{"compound": "zinc-blende InP", "space_group": "F-43m", "system": "interstitial Cr", "method": "r2SCAN+rVV10", "remark": "a lower state may be missing", "unpaired electrons (charge +2)": 4, "unpaired electrons (charge +1)": 5, "local moment on the Cr atom (charge +2, in its PAW sphere) [μB]": 3.33, "local moment on the Cr atom (charge +1, in its PAW sphere) [μB]": 3.59}
{"compound": "α-gallia", "space_group": "R-3c", "system": "F interstitial defect", "method": "r2SCAN", "remark": "a lower state may be missing; the spin is unsure", "unpaired electrons (charge +3)": 0.0, "unpaired electrons (charge +1)": 0.0, "unpaired electrons (charge -1)": 0.0}
{"compound": "indium(III) arsenide", "system": "Rh dopant on an In site", "method": "r2SCAN+rVV10", "remark": "the spin is unsure; a lower state may be missing", "unpaired electrons (charge +1)": 1, "local moment on the Rh atom (charge +1, in its PAW sphere) [μB]": 0.42}
{"compound": "cristobalite-like GeSe2", "space_group": "I-42d", "system": "F on Se's site", "method": "r2SCAN+rVV10", "unpaired electrons (charge +1)": 0.0, "unpaired electrons (charge 0)": 1, "unpaired electrons (charge -1)": 0.0}
{"compound": "corundum (aluminium oxide)", "system": "B interstitial defect", "method": "r2SCAN", "remark": "the spin is unsure; a lower state may be missing", "unpaired electrons (charge +3)": 0.0, "unpaired electrons (charge +1)": 0.0, "unpaired electrons (charge -1)": 0.0, "unpaired electrons (charge -2)": 1, "unpaired electrons (charge -3)": 0.0}
{"compound": "ScAl7N8", "space_group": "Cm", "system": "Sb on Sc's site, an ordered alloy", "method": "r2SCAN", "remark": "the spin is unsure", "unpaired electrons (charge +2)": 0.0, "unpaired electrons (charge +1)": 1, "unpaired electrons (charge 0)": 0.0, "unpaired electrons (charge -1)": 1, "local moment on the Sb atom (charge +1, in its PAW sphere) [μB]": 0.15, "local moment on the Sb atom (charge -1, in its PAW sphere) [μB]": 0.16}
{"compound": "gallium(III) phosphide", "system": "Zr dopant on a Ga site", "method": "r2SCAN", "remark": "the spin is unsure", "unpaired electrons (charge +1)": 0.0, "unpaired electrons (charge 0)": 1, "unpaired electrons (charge -1)": 2, "local moment on the Zr atom (charge 0, in its PAW sphere) [μB]": 0.52, "local moment on the Zr atom (charge -1, in its PAW sphere) [μB]": 0.84}
{"compound": "Si2ON2", "space_group": "Cmc21", "system": "Pt on Si's site", "method": "r2SCAN", "remark": "the spin is unsure", "unpaired electrons (charge +2)": 0.0, "unpaired electrons (charge +1)": 1, "unpaired electrons (charge 0)": 0.0, "unpaired electrons (charge -1)": 1, "unpaired electrons (charge -3)": 1, "unpaired electrons (charge -4)": 0.0}
{"compound": "cubic yttrium(III) oxide", "system": "Na dopant on an Y site, Wyckoff 8a site, 6-fold coordinated by O, mean neighbour distance 2.28 Å", "method": "r2SCAN", "unpaired electrons (charge +1)": 1, "unpaired electrons (charge 0)": 0.0, "unpaired electrons (charge -1)": 1, "unpaired electrons (charge -2)": 0.0}
{"compound": "B-Nb2O5", "space_group": "C2/c", "system": "W on Nb's site", "method": "r2SCAN", "unpaired electrons (charge +1)": 0.0, "unpaired electrons (charge 0)": 1}
{"compound": "ferroelectric lithium tantalate", "system": "Ti interstitial defect", "method": "r2SCAN", "remark": "the spin is unsure; a lower state may be missing", "unpaired electrons (charge +2)": 0.0}
{"compound": "quartz-type germanium oxide", "system": "Li interstitial defect", "method": "r2SCAN", "remark": "a lower state may be missing", "unpaired electrons (charge +1)": 0.0, "unpaired electrons (charge 0)": 1}
{"compound": "zinc-blende CdTe", "space_group": "F-43m", "system": "Pt on Cd's site", "method": "r2SCAN+rVV10", "remark": "the spin is unsure", "unpaired electrons (charge 0)": 2, "unpaired electrons (charge -1)": 1, "local moment on the Pt atom (charge 0, in its PAW sphere) [μB]": 0.75, "local moment on the Pt atom (charge -1, in its PAW sphere) [μB]": 0.44}
{"compound": "rhombohedral aluminum trifluoride", "system": "La dopant on an Al site", "method": "r2SCAN", "remark": "the spin is unsure", "unpaired electrons (charge +1)": 1, "unpaired electrons (charge 0)": 0.0}
{"compound": "rhombohedral bismuth(III) telluride", "space_group": "R-3m", "system": "C dopant on a Te site, Wyckoff 6c, local environment 3 × Bi and 2 × Te, avg. neighbor distance 3.36 Å", "method": "r2SCAN+rVV10", "unpaired electrons (charge -1)": 1, "unpaired electrons (charge -2)": 0.0}
{"compound": "polar orthorhombic zirconium oxide", "system": "K interstitial defect", "method": "r2SCAN", "remark": "the spin is unsure; a lower state may be missing", "unpaired electrons (charge +1)": 0.0, "unpaired electrons (charge 0)": 1}
{"compound": "zinc(II) oxide", "system": "N dopant on an O site", "method": "r2SCAN", "remark": "the spin is unsure", "unpaired electrons (charge +1)": 2, "unpaired electrons (charge 0)": 1, "unpaired electrons (charge -1)": 0.0, "local moment on the N atom (charge +1, in its PAW sphere) [μB]": 0.54, "local moment on the N atom (charge 0, in its PAW sphere) [μB]": 0.38}
{"compound": "quartz (silicon dioxide)", "space_group": "P3221", "system": "Br dopant on an O site", "method": "r2SCAN", "unpaired electrons (charge +1)": 0.0, "unpaired electrons (charge 0)": 1, "unpaired electrons (charge -1)": 0.0, "local moment on the Br atom (charge 0, in its PAW sphere) [μB]": 0.00}
{"compound": "rutile stannic oxide", "system": "Ca dopant on a Sn site", "method": "r2SCAN", "unpaired electrons (charge 0)": 0.0, "unpaired electrons (charge -1)": 1, "unpaired electrons (charge -2)": 0.0}
{"compound": "monoclinic As2Se3", "space_group": "P21/c", "system": "P on Se's site, on the 4e site with 2 As neighbours at a mean 2.41 Å", "method": "r2SCAN+rVV10", "unpaired electrons (charge +1)": 0.0, "unpaired electrons (charge 0)": 1, "unpaired electrons (charge -1)": 0.0, "local moment on the P atom (charge 0, in its PAW sphere) [μB]": 0.26}
{"compound": "GaAl7N8", "space_group": "Cm", "system": "Zr on Ga's site, an ordered alloy", "method": "r2SCAN", "unpaired electrons (charge +1)": 0.0, "unpaired electrons (charge 0)": 1}
{"compound": "B-tantalum(V) oxide", "system": "Ir dopant on a Ta site", "method": "r2SCAN", "remark": "the spin is unsure", "unpaired electrons (charge +4)": 0.0, "unpaired electrons (charge +3)": 1, "unpaired electrons (charge +2)": 2, "unpaired electrons (charge +1)": 3, "unpaired electrons (charge 0)": 2, "unpaired electrons (charge -1)": 1}
{"compound": "zircon-type hafnium orthosilicate", "system": "In dopant on a Hf site", "method": "r2SCAN", "unpaired electrons (charge 0)": 1, "unpaired electrons (charge -1)": 0.0}
{"compound": "2H-molybdenum(IV) sulfide", "system": "Ti interstitial defect", "method": "r2SCAN+rVV10", "remark": "the spin is unsure; a lower state may be missing", "unpaired electrons (charge +3)": 1, "unpaired electrons (charge +2)": 2, "unpaired electrons (charge +1)": 3, "local moment on the Ti atom (charge +3, in its PAW sphere) [μB]": 0.86, "local moment on the Ti atom (charge +2, in its PAW sphere) [μB]": 1.41, "local moment on the Ti atom (charge +1, in its PAW sphere) [μB]": 1.64}
{"compound": "monoclinic InAl7N8", "space_group": "Cm", "system": "Ru interstitial defect, alloy with ordered site occupancies", "method": "r2SCAN", "remark": "the spin is unsure; a lower state may be missing", "unpaired electrons (charge +3)": 1, "unpaired electrons (charge +2)": 0.0, "unpaired electrons (charge +1)": 1, "unpaired electrons (charge 0)": 0.0, "unpaired electrons (charge -1)": 1, "unpaired electrons (charge -2)": 0.0}
{"compound": "alpha-Si3N4", "space_group": "P31c", "system": "Nb on Si's site, on the 6c site with 4 N neighbours at a mean 1.74 Å", "method": "r2SCAN", "remark": "the spin is unsure", "unpaired electrons (charge +1)": 0.0, "unpaired electrons (charge 0)": 1, "unpaired electrons (charge -1)": 2, "unpaired electrons (charge -3)": 0.0, "local moment on the Nb atom (charge 0, in its PAW sphere) [μB]": 0.71, "local moment on the Nb atom (charge -1, in its PAW sphere) [μB]": 1.34}
{"compound": "cuprite dicopper oxide", "system": "Pd dopant on a Cu site", "method": "r2SCAN", "remark": "the spin is unsure", "unpaired electrons (charge +1)": 0.0, "unpaired electrons (charge 0)": 1, "unpaired electrons (charge -1)": 0.0, "local moment on the Pd atom (charge 0, in its PAW sphere) [μB]": 0.37}
{"compound": "tetragonal GeSi3", "space_group": "P-4m2", "system": "Rh dopant on a Si site, at the 1c lattice site of an ordered alloy, surrounded by 4 silicon atoms averaging 2.36 Å from the site", "method": "r2SCAN", "remark": "the spin is unsure", "unpaired electrons (charge +1)": 0.0, "unpaired electrons (charge 0)": 1, "unpaired electrons (charge -1)": 0.0, "local moment on the Rh atom (charge 0, in its PAW sphere) [μB]": 0.21}
{"compound": "zinc telluride", "system": "N interstitial defect", "method": "r2SCAN+rVV10", "remark": "the spin is unsure; a lower state may be missing", "unpaired electrons (charge 0)": 1, "unpaired electrons (charge -1)": 0.0, "unpaired electrons (charge -3)": 0.0, "local moment on the N atom (charge 0, in its PAW sphere) [μB]": 0.46}
{"compound": "rutile titania", "system": "Ru dopant on a Ti site", "method": "r2SCAN", "remark": "the spin is unsure", "unpaired electrons (charge -2)": 0.0, "local moment on the Ru atom (charge +3, in its PAW sphere) [μB]": 0.77, "local moment on the Ru atom (charge +2, in its PAW sphere) [μB]": 1.39, "local moment on the Ru atom (charge +1, in its PAW sphere) [μB]": 2.03, "local moment on the Ru atom (charge 0, in its PAW sphere) [μB]": 1.48, "local moment on the Ru atom (charge -1, in its PAW sphere) [μB]": 0.83}
{"compound": "HfZrO4", "space_group": "Cmmm", "system": "N on O's site, on the 4g site with 1 Hf + 2 Zr neighbours at a mean 2.10 Å", "method": "r2SCAN", "unpaired electrons (charge +5)": 0.0, "unpaired electrons (charge 0)": 1, "unpaired electrons (charge -1)": 0.0, "local moment on the N atom (charge 0, in its PAW sphere) [μB]": 0.53}
{"compound": "alpha-arsenic(III) telluride", "system": "Si dopant on an As site, 4i Wyckoff site, 6 Te neighbours, mean distance 2.87 Å", "method": "r2SCAN+rVV10", "unpaired electrons (charge +1)": 0.0, "unpaired electrons (charge 0)": 1, "unpaired electrons (charge -1)": 0.0, "local moment on the Si atom (charge 0, in its PAW sphere) [μB]": 0.10}